Calculated properties

Q: What does band alignment in G0W0 (on r²SCAN's bands) give for the (001) surface plane of Zr₃GeO₈ (space group I-42m)?
A: The quasiparticle ionisation energy (IE) from G_0W_0 is 9.05 eV and the electron affinity from one-shot GW is 2.89 eV.